{"formula": "VCoB4 (vanadium cobalt boride)", "sg": "R-3m", "xc": "DFT-r2SCAN", "G [GPa]": 209, "modulus of elasticity [GPa]": 507}
{"formula": "Cd2MnO4 (cadmium manganese oxide)", "sg": "Pbam", "xc": "r2SCAN+U", "G [GPa]": 58, "modulus of elasticity [GPa]": 157}
{"formula": "NaNiMn12Fe3W6O36", "sg": "P1", "xc": "r2SCAN+U", "G [GPa]": 49, "modulus of elasticity [GPa]": 130}
{"formula": "Mn2Fe2AlB4 (manganese iron aluminum boride)", "sg": "Immm", "xc": "DFT-PBEsol", "G [GPa]": 153, "modulus of elasticity [GPa]": 381}
{"formula": "W4Cr intermetallic", "sg": "R-3m", "xc": "DFT-r2SCAN", "G [GPa]": 147, "modulus of elasticity [GPa]": 381}
{"formula": "SrAg2S2 (strontium silver sulfide)", "sg": "I41/amd", "xc": "DFT-r2SCAN", "G [GPa]": 18, "modulus of elasticity [GPa]": 46}
{"formula": "Cr2W2O9", "sg": "C2/c", "xc": "DFT-r2SCAN", "G [GPa]": 85, "modulus of elasticity [GPa]": 211}
{"formula": "CuAl2B2", "sg": "P4/mbm", "xc": "DFT-PBEsol", "G [GPa]": 72.8, "modulus of elasticity [GPa]": 190}
{"formula": "Ti2TaO6 (titanium tantalum oxide)", "sg": "P-421m", "xc": "r2SCAN+U", "G [GPa]": 106, "modulus of elasticity [GPa]": 275}
{"formula": "FeNi2Si3 (iron nickel silicide)", "sg": "Pnma", "xc": "DFT-r2SCAN", "G [GPa]": 101.3, "modulus of elasticity [GPa]": 255}
{"formula": "YZrCo4", "sg": "F-43m", "xc": "DFT-PBEsol", "G [GPa]": 71, "modulus of elasticity [GPa]": 189}
{"formula": "ordered Ta0.5Nb0.5C", "sg": "R-3m", "xc": "DFT-r2SCAN", "G [GPa]": 224, "modulus of elasticity [GPa]": 546}
{"formula": "CuGa2O4", "sg": "I41/amd", "xc": "r2SCAN+U", "G [GPa]": 76, "modulus of elasticity [GPa]": 201}
{"formula": "cesium hexafluoroplatinate(IV) (Cs2PtF6)", "sg": "P-3m1", "xc": "DFT-r2SCAN", "G [GPa]": 12, "modulus of elasticity [GPa]": 31}
{"formula": "Ti12Mn12C5", "sg": "F-43m", "xc": "DFT-r2SCAN", "G [GPa]": 98, "modulus of elasticity [GPa]": 219}
{"formula": "GdS2", "sg": "P21/c", "xc": "DFT-r2SCAN", "G [GPa]": 46, "modulus of elasticity [GPa]": 117}